Simulation summary

1. ordered SnS₀.₂₅Te₀.₇₅ in R3̄m, +1% uniaxial strain along [11-20]: GGA-PBEsol cell volume per atom 29.1 Å3/atom
2. InAl₅AsSb₅ in P3m1, +3% biaxial strain in the (11-20) plane: HSE lowest zone-center optical phonon frequency (negative if imaginary) 33.12 1/cm
3. Ga₂Al₅As₅Sb₂ in R3m: GGA-PBEsol E_form -0.32 eV per atom
4. ordered Ga₀.₂Al₀.₈N in I4/m: GGA-PBEsol lowest zone-center optical phonon frequency (negative if imaginary) 237.3 1/cm